Calculated properties

r2SCAN meta-GGA run on InB3Sb2As2 in Cm, #8 (remark: doubtful: differences from other cells or methods may come from unequal k-meshes, smearings or other settings) finished: frequency of the lowest Γ-point optical mode (negative values denote imaginary frequencies) = 55.53 cm-1
PBEsol+D3 run on Sr2AuP in Fm-3m, #225 finished: K_0 = 54 GPa
DFT (PBEsol) run on Rb2K2CdSb2 in R-3m, #166 finished: electron effective mass = 0.22 mₑ
DFT (PBEsol) run on Mg2SiO4 in I-42d, #122 finished: one-third of the trace of the high-frequency dielectric tensor = 2.853, directionally averaged long-wavelength refractive index = 1.689, linear birefringence (e-ray index minus o-ray index) = -0.015; vs measured: Mg2SiO4 (forsterite, Pnma): refractive index = 1.66 (at 589 nm), size of the birefringence = 0.035 (at 589 nm)